When the reaction Si-C + H2S → Si-SH + H-C of one molecule with one Si-C bond in a-SiCN:H (39 at.% H, Si36N22C28H54) (post-reaction structure, single representative site, starting from Si-C length 1.84 Å, attacked Si coordination 2 N + 2 C, leaving C coordination 2 H + 2 Si, angles at C of 106, 113 and 114 deg to the bond) is calculated with r2SCAN+rVV10 (remark: the glass is a bond-switching model), the Bader charge on the attacked Si atom is 2.88 e, the net atomic charge of the leaving C from Bader analysis is -0.69 e, the net Bader charge on the reacting molecule's S is -0.65 e and the q_Bader(transferred H) is -0.02 e.

We ran r2SCAN+rVV10 on the reaction Si-H + H2S → Si-SH + H2 of one molecule with one Si-H bond in hydrogenated amorphous silicon nitride (SiN:H) with 20% H (modelled as Si44N62H26) (at one 1.48 Å bond picked as typical, with the attacked Si bonded to 1 H and 3 N, and the leaving H to 1 Si, with the molecule beside it, before it reacts) (remark: the glass is a bond-switching model) and found that its Bader charge on the attacked Si atom is 2.95 e, its net atomic charge of the leaving H from Bader analysis is -0.68 e, its net Bader charge on the reacting molecule's S is 0.08 e and its q_Bader(transferred H) is -0.01 e.

We ran r2SCAN+rVV10 on the reaction Si-Si + HF → Si-F + H-Si of one molecule with one Si-Si bond in Si40O70 model of amorphous SiOₓ with x = 1.75 (at one 2.38 Å bond picked as typical, with the attacked Si bonded to 3 O and 1 Si, and the leaving Si to 3 O and 1 Si at angles of 109°, 110° and 117° to the bond, with the molecule beside it, before it reacts) (remark: the glass is a bond-switching model) and found that its Bader charge on the attacked Si atom is 2.59 e, its net atomic charge of the leaving Si from Bader analysis is 2.33 e, its net Bader charge on the reacting molecule's F is -0.78 e and its q_Bader(transferred H) is 0.74 e.

We ran r2SCAN+rVV10 on the reaction Si-CH3 + NH3 → Si-NH2 + CH4 of one molecule with one Si-CH3 bond in methyl-terminated OSG (SiCOH) with Me/Si = 1.0 (Si22C22O33H66 cell) (post-reaction structure, single representative site, starting from Si-C length 1.83 Å, attacked Si coordination 3 O + 1 C, leaving C coordination 3 H + 1 Si, angles at C of 110, 111 and 111 deg to the bond) (remark: the glass is a bond-switching model; the molecule splits at another bond first) and found that its Bader charge on the attacked Si atom is 3.23 e and its net Bader charge on the reacting molecule's N is -1.64 e.

When the reaction Si-F + HF → Si-F + HF of one molecule with one Si-F bond in FSG (SiOF) with 7 at.% F (modeled as Si36F8O68) (at one 1.58 Å bond picked as typical, with the attacked Si bonded to F at 1.58, O at 1.60, O at 1.60 and O at 1.61 Å, and the leaving F to 1 Si, at the transition state) is calculated with r2SCAN+rVV10 (remark: the glass is a bond-switching model), the Bader charge on the attacked Si atom is 3.27 e, the net atomic charge of the leaving F from Bader analysis is -0.80 e, the net Bader charge on the reacting molecule's F is -0.81 e and the q_Bader(transferred H) is 0.74 e.

We ran r2SCAN+rVV10 on the reaction Si-N + HF → Si-F + H-N of one molecule with one Si-N bond in silicon-rich hydrogenated amorphous silicon nitride (SiN:H) with 13% H (modelled as Si52N56H16) (at one 1.75 Å bond picked as typical, with the attacked Si bonded to 1 H and 3 N, and the leaving N to 3 Si at angles of 108° and 125° to the bond, in the product) (remark: the glass is a bond-switching model; the attacked bond doesn't fully break) and found that its Bader charge on the attacked Si atom is 3.07 e, its net atomic charge of the leaving N from Bader analysis is -2.04 e, its net Bader charge on the reacting molecule's F is -0.88 e and its q_Bader(transferred H) is 0.47 e.

We ran r2SCAN+rVV10 on the reaction Si-Si + H2 → Si-H + H-Si of one molecule with one Si-Si bond in Si40C44H60 model of a-SiC:H at 42 at% H (at one 2.28 Å bond picked as typical, with the attacked Si bonded to 2 C and 2 Si, and the leaving Si to 3 C and 1 Si at angles of 103°, 112° and 117° to the bond, before the molecule comes) (remark: the glass is a bond-switching model) and found that its Bader charge on the attacked Si atom is 1.65 e and its net atomic charge of the leaving Si from Bader analysis is 1.74 e.

When the reaction Si-O + H2O → Si-OH + H-O of one molecule with one Si-O bond in porous low-k organosilicate glass (SiCOH) with two methyl groups per three Si atoms (simulated as Si27C18O45H54) (product of attack on Si bonded to 3 O and 1 C at one representative 1.63 Å bond, displacing O bonded to 2 Si at 133° to that bond) is calculated with r2SCAN+rVV10 (remark: the glass is a bond-switching model), the Bader charge on the attacked Si atom is 3.14 e, the net atomic charge of the leaving O from Bader analysis is -1.48 e, the net Bader charge on the reacting molecule's O is -1.47 e and the q_Bader(transferred H) is 0.67 e.

When the reaction Si-O + HF → Si-F + H-O of one molecule with one Si-O bond in SiO2 in the amorphous state (at the TS for cleavage of one typical Si–O bond (length 1.63 Å, Si–O–Si angle 128°, Si center bound to 4 O, departing O to 2 Si)) is calculated with r2SCAN+rVV10 (remark: a learned potential made the glass), the Bader charge on the attacked Si atom is 3.26 e, the net atomic charge of the leaving O from Bader analysis is -1.56 e, the net Bader charge on the reacting molecule's F is -0.81 e and the q_Bader(transferred H) is 0.68 e.

We ran r2SCAN+rVV10 on the reaction Si-O + H2 → Si-H + H-O of one molecule with one Si-O bond in organosilicate glass (SiCOH) with one methyl group to three Si (modelled as Si30C10O55H30) (at one 1.61 Å bond picked as typical, with the attacked Si bonded to 4 O, and the leaving O to 2 Si at an angle of 142° to the bond, at the transition state) (remark: the glass is a bond-switching model) and found that its Bader charge on the attacked Si atom is 3.21 e, its net atomic charge of the leaving O from Bader analysis is -1.54 e, its partial charge (Bader) on the attacking H of the molecule is -0.62 e and its q_Bader(transferred H) is 0.56 e.

We ran r2SCAN+rVV10 on the reaction Si-Si + HF → Si-F + H-Si of one molecule with one Si-Si bond in Si44O66 model of amorphous SiOₓ with x = 1.5 (at one 2.42 Å bond picked for a low transition state, with the attacked Si bonded to 2 O and 2 Si, and the leaving Si to 2 O and 2 Si at angles of 101°, 105° and 125° to the bond, in the product) (remark: the glass is a bond-switching model) and found that its Bader charge on the attacked Si atom is 2.23 e, its net atomic charge of the leaving Si from Bader analysis is 2.36 e, its net Bader charge on the reacting molecule's F is -0.88 e and its q_Bader(transferred H) is -0.65 e.

We ran r2SCAN+rVV10 on the reaction Si-O + H2 → Si-H + H-O of one molecule with one Si-O bond in HfSiO4 in the amorphous state (at one 1.59 Å bond picked for a low transition state, with the attacked Si bonded to 4 O, and the leaving O to 1 Si and 1 Hf at an angle of 103° to the bond, before the molecule comes) (remark: a learned potential made the glass) and found that its Bader charge on the attacked Si atom is 3.23 e and its net atomic charge of the leaving O from Bader analysis is -1.45 e.